compound; symmetry; case; theory; result
WTi2C2Si; P3m1; neutral H interstitial, 48-atom cell; PBEsol; N(E) within ~0.4 eV of E_F 0.393 states/eV per atom
ordered Pt2Ge0.2Si0.8; C2/m, no. 12; Cu-on-Pt substitution (CuPt) (next to 1 Ge, 6 Pt and 3 Si), 5% Cu; r2SCAN+SOC; N(E) within ~0.4 eV of E_F 0.257 states/eV per atom
CoN2Ti6Zn5; Imma, no. 74; far pair; PBEsol; "N(E) within ~0.4 eV of E_F 0.756 states/eV per atom; pair binding energy (negative = bound) -0.038 eV"
Cr7Ge; R-3m, no. 166; close pair; PBEsol; "N(E) within ~0.4 eV of E_F 0.757 states/eV per atom; net magnetic moment of the simulation cell (spin only) 0.000 μ_B; largest atomic spin magnetic moment 0.000 μ_B; pair binding energy (negative = bound) 0.323 eV"